DFT results

When a Zn atom (bonded to 4 O; 2.57 Å from the defect) at interstitial H (charge +1; as a hydroxyl; nearest metals Zn at 2.3 Å, Zn at 2.5 Å, Zn at 2.5 Å, Zn at 2.6 Å and Zn at 2.7 Å) in amorphous ternary oxide containing gallium and zinc in a mole ratio of 1 to 5 is calculated with LAK on r2SCAN geometries (remark: such values missed their lab check; a learned potential made the glass), the zinc-67 quadrupolar coupling C_Q is -19.9 MHz.
When a Zn atom (bonded to 4 O; 2.37 Å from the defect) at an O vacancy (charge 0; the missing O was bonded to 1 Ga and 3 Zn; nearest metals Ga at 1.4 Å, Zn at 2.0 Å, Zn at 2.4 Å, Zn at 2.5 Å and Ga at 3.4 Å) in amorphous ternary oxide containing gallium and zinc in a mole ratio of 1 to 2 is calculated with LAK on r2SCAN geometries (remark: such values missed their lab check; a learned potential made the glass; includes a lasting rearrangement of the glass), the zinc-67 quadrupolar coupling C_Q is 24.3 MHz.
We ran r2SCAN meta-GGA on a Zn atom (bonded to 4 O; 2.62 Å from the defect) at interstitial H (charge -1; as a hydroxyl; nearest metals Zn at 2.6 Å, Zn at 2.6 Å, Zn at 2.6 Å, Ga at 2.7 Å and Zn at 2.7 Å) in amorphous In-Ga-Zn oxide (In:Ga:Zn = 1:3:6) (remark: such values missed their lab check; a learned potential made the glass; metals trap two of the electrons, and in HSE06 such forms are almost never as stable as charge +1; includes a lasting rearrangement of the glass) and found that its zinc-67 quadrupolar coupling C_Q is -23.7 MHz and its EFG tensor asymmetry is 0.15.
We ran r2SCAN meta-GGA on a Zn atom (bonded to 4 O; to 5 O without the defect; 3.76 Å from the defect) at interstitial H (charge -1; as H on metal; nearest metals Zn at 1.6 Å, Zn at 1.7 Å, Zn at 2.8 Å, Zn at 2.8 Å and Ga at 3.0 Å) in amorphous In-Ga-Zn oxide (In:Ga:Zn = 2:1:3) (remark: such values missed their lab check; a learned potential made the glass; usually not the lowest form at this charge) and found that its zinc-67 quadrupolar coupling C_Q is -32.9 MHz and its EFG tensor asymmetry is 0.71.
We ran HSE06 on r2SCAN geometries on a Zn atom (bonded to 4 O; 3.26 Å from the defect) at an O vacancy holding one H (charge +1; as H on metal; the missing O was bonded to 2 Ga and 1 Zn; nearest metals Ga at 1.7 Å, Ga at 1.7 Å, Zn at 2.6 Å, Ga at 3.5 Å and Zn at 3.5 Å) in amorphous mixed oxide of indium, gallium and zinc in the atomic proportions 2:3:1 (remark: such values missed their lab check; a learned potential made the glass; includes a lasting rearrangement of the glass; the sign means little, as η is near 1) and found that its zinc-67 quadrupolar coupling C_Q is 30.3 MHz.
We ran HSE06 on r2SCAN geometries on a Zn atom (neighbours O at 2.00, 2.05, 2.06 and 2.09 Å; H at 1.70 Å; nearest metal Ga at 3.07 Å; 1.7 Å from the defect) at interstitial H (charge -1; as H on metal; nearest metals Zn at 1.7 Å, Zn at 1.8 Å, Ga at 3.1 Å, Zn at 3.1 Å and Ga at 3.2 Å) in amorphous mixed oxide of indium, gallium and zinc in the atomic proportions 3:2:1 (remark: such values missed their lab check; a learned potential made the glass; usually not the lowest form at this charge) and found that its zinc-67 quadrupolar coupling C_Q is 18.0 MHz and its EFG tensor asymmetry is 0.56.
When a Zn atom (bonded to 4 O at 1.94 to 2.05 Å) in amorphous ternary oxide containing indium and zinc in a mole ratio of 5 to 1 (undefected host, quenched structure no. 6) is calculated with r2SCAN meta-GGA (remark: such values missed their lab check; a learned potential made the glass), the zinc-67 quadrupolar coupling C_Q is -20.8 MHz and the EFG tensor asymmetry is 0.44.
We ran LAK on r2SCAN geometries on a Zn atom (bonded to 4 O; 3.91 Å from the defect) at an O vacancy holding one H (charge +1; as H on metal; the missing O was bonded to 1 In and 3 Zn; nearest metals In at 1.8 Å, Zn at 2.1 Å, Zn at 2.2 Å, Zn at 2.2 Å and In at 3.3 Å) in amorphous In-Zn oxide (In:Zn = 1:3) (remark: such values missed their lab check; a learned potential made the glass) and found that its zinc-67 quadrupolar coupling C_Q is 16.6 MHz.